{"formula": "Ni3Si", "sg": "Pm-3m", "case": "L12 structure, in tension along [100], other stresses relaxed", "xc": "r²SCAN", "remark": "run without spin, though a magnetic state lies lower at the highest stress; past the first instability in r2SCAN", "bond length d of the most stretched Ni–Ni pair at a tensile strain of 35% [Å]": 2.852}